{"compound": "trigonal Mg2CaSb2", "space_group": "P-3m1, #164", "system": "-0.5% biaxial strain in the (0001) plane", "method": "DFT-LDA", "hole mass (harmonic mean over directions) [m_e]": 0.204, "energy relative to the unstrained cell [meV/atom]": 0.506, "mean in-plane stress, positive in tension [GPa]": -0.540}